We ran r2SCAN+rVV10 on the (100) surface of Mg$_{34}$SiTe$_{36}$ (Pm) and found that its surface energy is 0.5 J/m^2. We ran r2SCAN on the (116) surface of ErPt5Ga2 (I4/mmm) and found that its surface energy is 1.4 J/m^2. When the (100) surface of La$_3$NTe$_3$ (I4$_1$32) is calculated with r2SCAN (remark: perhaps lowered by a distortion), the surface energy is 0.1 J/m^2. When the (11-22) surface of AuHg2 (P63/mmc) is calculated with r2SCAN+rVV10 (remark: perhaps lowered by a distortion), the surface energy is 0.5 J/m^2. When the (010) surface of Lu$_6$Sc$_5$SiO$_{17}$N (Cm) is calculated with r2SCAN, the surface energy is 1.3 J/m^2. We ran r2SCAN+rVV10 on the (13-41) surface of Na6SrTh6F30 (R-3) (remark: perhaps lowered by a distortion) and found that its surface energy is 0.8 J/m^2. We ran r2SCAN+rVV10 on the (01$\bar{1}$1) surface of TeS (P3$_1$21) and found that its surface energy is 0.3 J/m^2. When the (001) surface of BaSc$_2$Te$_4$ (P2/m) is calculated with r2SCAN, the surface energy is 0.4 J/m^2. We ran r2SCAN on the (100) surface of HfAs2O7 (C2) and found that its surface energy is 0.9 J/m^2. We ran r2SCAN on the (10$\bar{1}$0) surface of Co$_5$Rh$_6$Ge (P$\bar{3}$m1) and found that its surface energy is 1.9 J/m^2. We ran r2SCAN+rVV10 on the (100) surface plane of CsZn4Ga5Te3Se9 (P1) and found that its surface energy is 0.6 J/m^2. We ran PBEsol on the (010) surface of Ti$_2$GaAl$_4$Si (Cmmm) and found that its surface energy is 1.8 J/m^2. When the (011) surface of dimolybdenum phosphide (Mo$_2$P) (P2$_1$/m) is calculated with r2SCAN, the surface energy is 2.1 J/m^2. We ran r2SCAN+rVV10 on the (102) surface of Er$_2$RhSi$_3$ (Fmmm) and found that its surface energy is 1.7 J/m^2. When the (10-11) surface of Sc2Co3Ga (P63/mmc) is calculated with r2SCAN, the surface energy is 1.9 J/m^2. When the (11$\bar{2}$) surface of Mg$_2$HfSn$_2$Se$_8$ (C2/m) is calculated with r2SCAN+rVV10, the surface energy is 0.5 J/m^2.